crystal	system	theory	remark	result
the gas-phase oxygen transfer WOCl4 + CO → WCl4 + CO2	-	PW6B95-D3(BJ)//ωB97X-D3(BJ)	the same calculation in ωB97M-V missed its lab check on transition metals' reaction enthalpies; strong spin-orbit coupling is left out	enthalpy of reaction at 298 K 17.5 kJ/mol
gas-phase reaction Zn(C2H5)(hfac) → Zn(hfac) + C2H5	hfac: hexafluoroacetylacetonate	PBE0-D3(BJ)	not checked against measurements	reaction enthalpy at 298 K 272.6 kJ/mol; ΔrS at 298 K, 1 bar 180 J/(mol K)
gas-phase reaction Si(CH3)3(OCH3) + Si(OCH3)(OSiH3)3 → Si(CH3)3(OSi(OSiH3)3) + CH3OCH3	second reactant: a molecular model of a methoxy group; surface modeled: silica	r2SCAN-D4//ωB97X-D3(BJ)	not checked against measurements	enthalpy of reaction at 298 K -43.2 kJ/mol
the gas-phase reaction Al(OtBu)3 + NH3 → Al(NH2)(OtBu)2 + tBuOH	-	ωB97M(2)//PBE0-D3(BJ)	not checked against measurements	reaction enthalpy at 298 K 51.1 kJ/mol
the gas-phase reaction Si(NMe2)3(NEt2) → SiH(NMe2)3 + EtN=CHMe	-	ωB97M-V//PBE0-D3(BJ)	not checked against measurements	reaction enthalpy at 298 K 146.9 kJ/mol; ΔrG (298 K, 1 bar) 86 kJ/mol; ΔrG (500 K, 1 bar) 43 kJ/mol; ΔrG (700 K, 1 bar) 1 kJ/mol
gas-phase reaction MoO2Br2 + Si(OH)(NH2)3 → MoO(OSi(NH2)3)(OH)Br2	second reactant: a molecular model of a silanol on nitride; surface modeled: silicon nitride	r2SCAN-D4//ωB97X-D3(BJ)	not checked against measurements; the new group bends back onto the metal, which a surface may not allow	enthalpy of reaction at 298 K -55.7 kJ/mol
the gas-phase reaction WCp2H2 + NH3 → WCp2H(NH2) + H2	-	ωB97M-V//PBE0-D3(BJ)	not checked against measurements	reaction enthalpy at 298 K 65.7 kJ/mol; ΔrG (298 K, 1 bar) 74 kJ/mol; ΔrG (500 K, 1 bar) 78 kJ/mol; ΔrG (700 K, 1 bar) 80 kJ/mol
gas-phase reaction SiPh(OMe)3 + H2O → Si(OH)(OMe)3 + C6H6	-	r2SCAN-D4//PBE0-D3(BJ)	not checked against measurements	reaction enthalpy at 298 K -106.5 kJ/mol
gas-phase reaction PH3 → PH + H2	-	ωB97M-V//PBE0-D3(BJ)	not checked against measurements	reaction enthalpy at 298 K 241.2 kJ/mol; ΔrG (298 K, 1 bar) 207 kJ/mol; ΔrG (500 K, 1 bar) 182 kJ/mol; ΔrG (700 K, 1 bar) 157 kJ/mol
gas-phase reaction Al(CH3CH(CH3)O)Cl2 → Al(CH3)Cl2 + CH3CHO	-	PBE0-D3(BJ)	not checked against measurements	reaction enthalpy at 298 K 159.0 kJ/mol; ΔrS at 298 K, 1 bar 187 J/(mol K)
gas-phase reaction SiH2(NEt2)2 + H2O → SiH2(NEt2)(OH) + HNEt2	-	ωB97M(2)//PBE0-D3(BJ)	not checked against measurements	reaction enthalpy at 298 K -40.7 kJ/mol
gas-phase reaction CoCp(CO)2 + Si(NH2)4 → Co(NHSi(NH2)3)(CO)2 + CpH	second reactant: a molecular model of an amino group; surface modeled: silicon nitride	ωB97M-V//ωB97X-D3(BJ)	not checked against measurements; the new group bends back onto the metal, which a surface may not allow; a ground state's spin is unsure	enthalpy of reaction at 298 K 102.3 kJ/mol; ΔG_rxn (100 °C, 1 bar) 88.9 kJ/mol; ΔG_rxn (200 °C, 1 bar) 86.2 kJ/mol; ΔG_rxn (300 °C, 1 bar) 83.7 kJ/mol; ΔG_rxn (400 °C, 1 bar) 81.3 kJ/mol
gas-phase reaction Al(CH3CH2CH2CH2)(CH3)2 → Al(C2H4)(CH3)2 + C2H5	-	CCSD(T)//PBE0-D3(BJ)	not checked against measurements	reaction enthalpy at 298 K 315.5 kJ/mol
gas-phase reaction BH2OC(CH3)(CHC(CH3)(O)) → BHOC(CH3)(CHC(CH3)(O)) + H	-	CCSD(T)//PBE0-D3(BJ)	not checked against measurements	reaction enthalpy at 298 K 241.4 kJ/mol
gas-phase ligand-exchange reaction GaF₃ + AlH₃ → GaHF₂ + AlH₂F	-	PW6B95-D3(BJ)//ωB97X-D3(BJ)	not checked against measurements	enthalpy of reaction at 298 K -136.3 kJ/mol
gas-phase ligand exchange Rh(acac)(cod) + Si2H6 → RhH(cod) + CH3C(O)CHC(CH3)OSiH2SiH3	acac: acetylacetonate, cod: 1,5-cyclooctadiene	PBE0-D3(BJ)//ωB97X-D3(BJ)	not checked against measurements	enthalpy of reaction at 298 K 146.8 kJ/mol
the gas-phase reaction TeH(NiPr2) → Te + HNiPr2	-	ωB97M(2)//PBE0-D3(BJ)	not checked against measurements; spin-orbit coupling is treated only roughly	reaction enthalpy at 298 K 49.7 kJ/mol
the gas-phase protolysis Mo(CH2CHCH2)Cp(CO)2 + N2H4 → Mo(NH2NH)Cp(CO)2 + CH3CHCH2	-	ωB97M-V//ωB97X-D3(BJ)	this method missed its lab check on transition metals' reaction enthalpies	enthalpy of reaction at 298 K 13.4 kJ/mol; ΔG_rxn (100 °C, 1 bar) 5.4 kJ/mol; ΔG_rxn (200 °C, 1 bar) 3.1 kJ/mol; ΔG_rxn (300 °C, 1 bar) 0.9 kJ/mol; ΔG_rxn (400 °C, 1 bar) -1.4 kJ/mol
the gas-phase silylation GeH4 + SiH4 → GeH3SiH3 + H2	-	r2SCAN-D4//ωB97X-D3(BJ)	not checked against measurements	enthalpy of reaction at 298 K -6.2 kJ/mol
gas-phase reaction AlH2(iPr-amd) → AlH2(CH3) + CH3CH(CH3)NC(CH3)NCHCH3	iPr-amd: N,N'-diisopropylacetamidinate	rev-vdW-DF2//PBE0-D3(BJ)	the same calculation in ωB97M-V missed its lab check	reaction enthalpy at 298 K 259.8 kJ/mol
gas-phase ligand-exchange reaction AlF₃ + AlH(CH₃)₂ → AlHF₂ + Al(CH₃)₂F	-	CCSD(T)//ωB97X-D3(BJ)	not checked against measurements	enthalpy of reaction at 298 K -28.7 kJ/mol
the gas-phase reaction Ta(CH3)3Cl2 → Ta(CH3)2Cl2 + CH3	-	r2SCAN-D4//PBE0-D3(BJ)	not checked against measurements	reaction enthalpy at 298 K 236.8 kJ/mol
the gas-phase reaction CH3CHCHCCH → CH2CHCHCCH + H	-	optB88-vdW//PBE0-D3(BJ)	-	reaction enthalpy at 298 K 332.0 kJ/mol
gas-phase reaction Al(NEtMe)3 → AlH(NEtMe)2 + MeN=CHMe	-	CCSD(T)//PBE0-D3(BJ)	not checked against measurements	reaction enthalpy at 298 K 143.3 kJ/mol
gas-phase reaction B(tBu)Cl2 → BHCl2 + Me2C=CH2	-	CCSD(T)//PBE0-D3(BJ)	not checked against measurements	reaction enthalpy at 298 K 116.9 kJ/mol
gas-phase ligand-exchange reaction HfI₄ + AlCl₃ → HfClI₃ + AlCl₂I	-	PW6B95-D3(BJ)//ωB97X-D3(BJ)	not checked against measurements	enthalpy of reaction at 298 K -2.1 kJ/mol
gas-phase reaction AlCpI2 → AlI2 + Cp	-	ωB97M(2)//PBE0-D3(BJ)	not checked against measurements	reaction enthalpy at 298 K 329.3 kJ/mol
gas-phase reaction SiI4 + H2S → SiI3(SH) + HI	-	PBE0-D3(BJ)	not checked against measurements	reaction enthalpy at 298 K 17.9 kJ/mol; molar reaction entropy Δ_rS_m at 298 K and 1 bar 18 J/(mol K)
gas-phase reaction Zr(N(CH3)2)4 → ZrH(N(CH3)2)3 + CH3NCH2	-	rev-vdW-DF2//PBE0-D3(BJ)	not checked against measurements	reaction enthalpy at 298 K 180.7 kJ/mol
gas-phase reaction SiCl2(CH3)2 → SiCl2CH3 + CH3	-	PBE0-D3(BJ)	not checked against measurements	reaction enthalpy at 298 K 377.0 kJ/mol; ΔrS at 298 K, 1 bar 170 J/(mol K)
gas-phase reaction In(NEt2)3 → InH(NEt2)2 + EtN=CHMe	-	PBE0-D3(BJ)	not checked against measurements	reaction enthalpy at 298 K 80.3 kJ/mol; molar reaction entropy Δ_rS_m at 298 K and 1 bar 202 J/(mol K)
the gas-phase insertion NbF5 + SiCl2 → Nb(SiCl2F)F4	-	CCSD(T)//ωB97X-D3(BJ)	the same calculation in ωB97M-V missed its lab check on transition metals' reaction enthalpies	enthalpy of reaction at 298 K -118.6 kJ/mol